* ZrGe (zirconium monogermanide) [Cmcm], (010) surface, film 10.1 angstroms in thickness: hybrid DFT (HSE06) density of states within about 0.2 eV of the Fermi energy 0.491 states/eV per atom
* Ca3Ag2Ge4 [C2/m]: DFT-PBEsol minimum interatomic distance 2.528 Å
* intermetallic Hf$_3$ZrIn$_3$ [P6$_3$/m], (0001) surface, film 10.0 angstroms in thickness: HISS (remark: doubtful: it includes the strain energy of another functional's geometry) surface energy σ 1.39 J m-2
* BeZn2S3 [Imm2], (010) surface, 11.0 Å film: MGGAC E$_{vac}$ − E$_{CBM}$ 2.72 eV
* MgZnSi$_2$O$_6$ [C2/c], (001) surface, film 9.9 angstroms in thickness: hybrid DFT (HSE06) surface energy σ 1.25 J m-2
* VOF3, neutral O vacancy in a sheet, 40-atom cell: hybrid DFT (HSE06) (remark: doubtful) E$_{vac}$ − E$_{CBM}$ 6.16 eV
* intermetallic LaPdGaAl [R3m], (11$\bar{2}$0) surface, film 4.2 angstroms in thickness: DFT (r2SCAN) surface energy σ 1.27 J m-2
* double perovskite Sc$_2$MnNiO$_6$, neutral manganese vacancy, cell size N$_{atoms}$ = 40: DFT (r2SCAN) (remark: not the ground state) total spin magnetic moment of the cell 13 μ_B, maximum spin magnetic moment on a single atom 2.755 μ_B
* cobalt nickel germanide (Co$_3$Ni$_5$Ge$_8$) [Pm], substitutional antimony on the germanium site (site 2 of 8), on 1 of 16 sublattice sites: DFT (LDA) (remark: doubtful: it includes the strain energy of another functional's geometry) substitution energy 0.56 eV
* intermetallic Ta$_3$Os [P4/mmm]: LAK volume 17.6 Å³ per atom
* La4Ni3O8 [Fmmm], Cl substituting for O (site 1 of 3), 1 in 16: PBEsol+DMFT largest screened d-shell local moment in the paramagnetic phase 0.649 μ_B, maximum equal-time d-shell moment 1.050 μ_B
* intermetallic Sc$_2$HfZr$_4$Ti [P4/mmm], neutral interstitial oxygen atom, cell size N$_{atoms}$ = 32: TASK density of states within about 0.4 eV of the Fermi energy 1.149 states/eV per atom